First-principles data

## tetragonal Ca2Cu3Zn4Al (P-4m2, tetragonal)
r²SCAN results
unscreened intraband plasma energy: 5.95 eV
lowest bare plasma energy over all polarisations: 4.62 eV
first (lowest) plasmon energy: 11.97 eV
−ε1/ε2 at 633 nm: 1.7
αs (opaque sample): 21 %
visible light transmittance of a 10 nm film: 35 %

## AgNiTe (P4/nmm)
r²SCAN results
unscreened intraband plasma energy: 4.17 eV
lowest bare plasma energy over all polarisations: 3.64 eV
first (lowest) plasmon energy: 14.41 eV
αs (opaque sample): 54 %
visible light transmittance of a 10 nm film: 35 %
spectral width of the indefinite-permittivity range: 0.00 eV

## rhombohedral Ba2Pt6ZnP (R-3m, rhombohedral)
r²SCAN results
unscreened intraband plasma energy: 2.78 eV
lowest bare plasma energy over all polarisations: 1.53 eV
first (lowest) plasmon energy: 20.64 eV
αs (opaque sample): 48 %
visible light transmittance of a 10 nm film: 25 %
spectral width of the indefinite-permittivity range: 0.00 eV

## tetragonal IrIn6 (P4/mmm, tetragonal)
r²SCAN results
unscreened intraband plasma energy: 6.09 eV
lowest bare plasma energy over all polarisations: 5.30 eV
first (lowest) plasmon energy: 12.04 eV
−ε1/ε2 at 633 nm: 0.92
αs (opaque sample): 23 %
visible light transmittance of a 10 nm film: 17 %